According to transition-state theory on optB88-vdW//r2SCAN+rVV10, the reaction Hf(NMe2)4 → Hf(NMe2)3* + NMe2* (Hf(NMe2)4 = tetrakis(dimethylamido)hafnium) at a full inhibitor layer of bis(dimethylamino)dimethylsilane (bound by SiMe2(NMe2)2 → SiC6H17N2* + ½ H2; 2.0 per nm²) on clean Mo(110) surface (1.54 nm² supercell, gas pressure 10 Pa) (remark: not checked against measurements; from a constrained structure, not a true saddle; the inhibitors move aside, over an unknown barrier; with estimated vibrations) has a log10 of the first-order rate constant for reaction of the adsorbed species, in s⁻¹, at 250 °C of -29.1.
According to HSE06 ΔSCF on r2SCAN+rVV10 geometries, a P atom (bonded to 3 H, and to Si of the surface) of intact adsorbed PH3 on dried amorphous SiO2, with strained, exposed Si and 1.4 free OH per nm² (coverage 0.69 per nm²) (remark: not checked against measurements; one small patch, and a learned potential made the glass; the surface is metastable, as it has a lower form) has a P 2p3/2 binding energy shift relative to P bonded to 3 H in gas-phase PH3 of 1.59 eV.
According to r2SCAN on r2SCAN+rVV10 geometries, a Cl atom (bonded to Zr) of intact adsorbed ZrCl4 on bare Ir(111) (coverage 0.98 per nm²) has a Bader atomic charge q(Cl) in the electronic ground state of -0.62 e, a Bader charge of Cl with the core hole (hole charge included) of 0.04 e and a change in adsorbate Bader electron population from the ground state to the core-hole state (overestimates electron transfer) of 0.64.
According to r2SCAN ΔSCF on HSE06 geometries, an Al atom (bonded to 5 O at 1.82 to 1.94 Å; 5.6 Å into the amorphous Al2O3 from the interface) in a stack of bixbyite-In2O3(001)/a-Al2O3 heterostructure (remark: atoms' shifts narrowly missed their lab check; one small model of the interface; the frozen core made Al's shifts 12% off in test molecules) has an Al 2p core-electron binding energy shift (ΔCEBE), with the a-Al2O3 interior average set to zero of 0.13 eV.
At the CCSD(T)//ωB97X-D3(BJ) level, the gas-phase dissociative ionization e⁻ + AsClBr → AsCl + Br⁺ + 2 e⁻ (remark: not checked against measurements) shows a 0 K thermochemical threshold energy of 14.19 eV.
According to r2SCAN molecular dynamics, the recoil ejection of Br from the surface of initially bare monoclinic HfO2(-111), then modified (O replaced by 2 Br: 0.8 per nm²) (kick along the outward normal to the Br atom, which has 2 Br-Hf bonds to the surface and lies 0.20 Å below the highest atom, 1.31 nm² cell at 0 K, one trajectory after a recoil of 5.881 eV) (remark: the fragment may still share charge with the slab where its flight was stopped) has a restoring force on the bromine atom at t = 14.98 fs of 1.80 eV/Å, a restoring force on the bromine atom at t = 30.81 fs of 1.82 eV/Å, a restoring force on the bromine atom at t = 45.37 fs of 1.54 eV/Å, a restoring force on the bromine atom at t = 63.37 fs of 1.22 eV/Å, a restoring force on the bromine atom at t = 84.37 fs of 0.90 eV/Å and a restoring force on the bromine atom at t = 105.37 fs of 0.68 eV/Å.
According to r2SCAN-D4//ωB97X-D3(BJ), the gas-phase oxidative addition Ru(cod)(CO)2 + NH3 → RuH(NH2)(cod)(CO)2 (cod: 1,5-cyclooctadiene) (remark: the same calculation in ωB97M-V missed its lab check on activation energies) has a singlet TS enthalpy relative to isolated reactants (T = 298 K) of 79.4 kJ/mol.
According to r2SCAN+rVV10, acetic acid adsorbed on bare TiN(111), ending in Ti (adsorbed as the whole molecule, 1.08 per square nanometre) (remark: the slab's magnetism is unchecked; the slab's magnetism is probably much exaggerated; at best metastable, as a reacted form is lower in r2SCAN+rVV10) has a slab deformation energy of 0.10 eV, an E(adsorbate in adsorbed geometry) − E(relaxed free adsorbate) of 3.88 eV, an adsorbate-surface interaction energy E_int at the adsorbed geometry of -7.13 eV and a nonlocal dispersion contribution to the adsorption energy of -0.37 eV.
According to PBE0-D3(BJ), gaseous ZnH(SiMe3) has a μ of 0.99 D, a highest occupied molecular orbital eigenvalue, ε_HOMO of -6.54 eV, a theoretical ΔE_HOMO-LUMO of 5.65 eV, a ZPVE of 307.9 kJ/mol, a molar entropy under standard conditions of pressure, 298 K of 386 J/(mol K) and a harmonic wavenumber of the strongest infrared band of 1855 cm-1.
At the r2SCAN meta-GGA level, a Zn atom (bonded to 3 O and 1 H; to 4 O without the defect; 1.78 Å from the defect) at an O vacancy holding one H (charge +1; as H on metal; the missing O was bonded to 1 Ga and 3 Zn; nearest metals Ga at 1.9 Å, Zn at 2.1 Å, Zn at 2.7 Å, Zn at 3.3 Å and Zn at 3.4 Å) in amorphous InGaZnO4 of low density (5.53 g/cm³) (remark: not checked against measurements; a learned potential made the glass; without the cell's charged background, about 0.2 eV higher per unit of positive charge; with the core hole its sign may differ) shows a ΔEB(Zn 1s, initial state) with respect to the pristine-film Zn average of 0.94 eV and a defect-induced initial-state shift in the Zn 1s binding energy of the same atom of 0.49 eV.
According to PW6B95-D3(BJ)//ωB97X-D3(BJ), the post-reaction complex of the ligand exchange SiHCl3 + AlH3 → SiH2Cl2 + AlH2Cl in the gas phase (calculated as a singlet) (remark: not checked against measurements) has an enthalpy at 298 K with respect to the infinitely separated reactants of -105.9 kJ/mol.
According to HSE06 on r2SCAN geometries, cleavage fracture on (0001) planes in hexagonal silicon carbide (SiC) (space group P63mc, #186) (4H, interlayer spacing 1.89 Å at the cut, complementary Si- and C-terminated faces) (remark: not checked against measurements; may depend on the slab's thickness) has a Griffith work of fracture after relaxation in a 1×1 in-plane cell (both fracture surfaces together) of 7.22 J m-2.
At the r2SCAN molecular dynamics level, the recoil ejection of H from the surface of (111) face of silicon with every top atom singly terminated by hydrogen and a subsequent HCl loading of 2.6 nm⁻² (H coordinated to 1 Si of the surface, topmost atom 0.70 Å higher, H kicked straight out along the normal, lateral cell area 1.15 nm², 0 K) (remark: this method missed its lab check on differences between elements' cohesive energies) shows a threshold recoil energy of 3.68 eV and a recoil-threshold to frozen-atom-removal energy ratio of 1.02.
At the r2SCAN+rVV10 level, one H2O molecule in organosilicate glass (SiCOH) with one methyl group to three Si (modelled as Si30C10O55H30) (at one cell's bottleneck, in a ring of 10 Si and 10 O atoms, centred 2.58 Å from the nearest atom of the undisturbed glass, closest contact H to O 1.86 Å) (remark: the glass is a bond-switching model) shows a hop length of 3.3 angstrom, a maximum net displacement of a glass atom in the jump over the barrier of 0.4 angstrom, a saddle-point energy of that single hop relative to its higher-energy endpoint (lower-precision settings) of 0.13 eV and a single-jump Ea from the more stable side (coarser settings) of 0.28 eV.
At the LC-ωPBE-D3(BJ)/SMD//B3LYP-D4 with no outer waters level, the aqueous equilibrium [Ru(H2O)6]³⁺ + C2H4O7P2⁴⁻ ⇌ [Ru(C2H5O7P2)(OH)(H2O)3]⁻ + 2 H2O (ligand, in any protonation state: 1-hydroxyethane-1,1-diphosphonate) (remark: the same calculation in ωB97M-V/SMD missed its lab check; the method's mean absolute error on like measurements is 8.8 log units) shows a binding constant expressed as log10 K at 25 °C of 53.7.
According to harmonic transition-state theory on rev-vdW-DF2, the reaction Si2H6* → 2 SiH3* on Si-terminated MnP-type RhSi(011) (axes b < a < c) (remark: this method missed its lab check on barriers; the barrier may be far too high, as the path may not begin at the reactant's lowest pose; only an estimate, as no saddle converged) has a log10 kf(200 °C) in s⁻¹ of 8.3, a log10 kf(300 °C) in s⁻¹ of 9.4, a log10 kf(400 °C) in s⁻¹ of 10.2, a log10 of the site-normalized backward rate constant in s⁻¹ at unit coverages, 300 °C of -3.6 and a log10 of the reactive sticking coefficient at 300 °C of -0.5.
According to HSE06+D3(BJ)//r2SCAN+rVV10, a single Ta adatom on hydroxylated α-Al2O3(0001), with 15.3 bridging OH per nm² (unreacted with the surface) (remark: the same calculation in r2SCAN+rVV10 missed its lab check; rests on an intact structure that is metastable against reacting with the surface) has a −E_ads, relative to the free atom (positive for stable adsorption) of 1.57 eV.
At the PBE0-D3(BJ)/SMD//B3LYP-D4 with no outer waters level, the aqueous conversion of [MoO2(H2PO4)2(OH)(H2O)]⁻ (distorted octahedral, singlet, ligand bound by 2 phosphoryl O, protonated at phosphoryl O ×4) to [MoO2(HPO4)(H3PO4)(OH)]⁻ (octahedral, singlet, ligand bound by 3 phosphoryl O, protonated at phosphoryl O ×4) (balanced by liquid water; ligand, in any protonation state: phosphate) (remark: not checked against measurements) shows a standard free energy change ΔG° at 25 °C of -0.9 kJ/mol.
According to r2SCAN with HSE06 band edges + a polaron self-interaction correction, Sr on Sn's site in rutile SnO2 (space group P42/mnm) has a ZPL position for electron capture by a center of charge -1 of 1.31 eV, a Franck–Condon shift for electron capture at charge -1 of 1.05 eV, an average phonon energy for electron capture in charge state -1 of 51 meV, a S (Huang–Rhys, lower bound) for e⁻ capture at q = -1 of 20.6 and a classical electron capture barrier ΔEb (initial charge -1) of 0.02 eV.
At the optB86b-vdW on r2SCAN geometries level, Si diffusion via vacancies in tetragonal dimolybdenum nitride (Mo2N) (space group I41/amd, #141) (occupying the Mo lattice site, associated with a missing Mo atom) (remark: the same calculation in r2SCAN missed its lab check; the host's order may not be its lowest; the perfect host can distort, which makes this less sure; may not be converged with the cell's size) shows an Ea for diffusion at constant cv of 2.25 eV.
At the harmonic transition-state theory on rev-vdW-DF2 level, the reaction Al(Me-amd)(CH3)2* → Al(CH3)2* + Me-amd* on Ru(0001) (Me-amd: N,N'-dimethylacetamidinate) (remark: this method missed its lab check on barriers; a bond is so stretched that an adsorbate may be little more than its pieces) shows a log10 kf(200 °C) in s⁻¹ of 9.2, a log10 kf(300 °C) in s⁻¹ of 10.0 and a log10 kf(400 °C) in s⁻¹ of 10.6.
At the B3LYP-D4/C-PCM level, the intermediate in the aqueous cleavage of the Ge-Si bond of Ge(OSiH3)(SiH3)2-SiH3 (a cluster model of SiGe under its native oxide) by HF2⁻ (3 further explicit waters, etchant at 1 mol/L, associative path; at this point: adduct) shows a Ge–Si distance to the leaving group of 2.384 angstrom, an interatomic distance between Ge and F in the new bond of 2.355 angstrom and an angle between the newly formed bond and the leaving-group bond of 78 deg.
At the r2SCAN meta-GGA level, wurtzite-type GaN containing Hf at 18.8% of cation sites and charge-balancing cation vacancies at 6.25% of cation sites (cell and ions relaxed to zero stress, single Ga36Hf9N48 SQS cell) (remark: not checked against measurements) shows a lattice constant a of 3.269 angstrom and a lattice constant c of 5.174 angstrom.
According to r2SCAN-D4//ωB97X-D3(BJ), gaseous RuF2(CO) (name: carbonyldifluororuthenium) (remark: the singlet is spin-contaminated, so the true gap may differ much) has an E(singlet) − E(triplet) of 0.17 eV.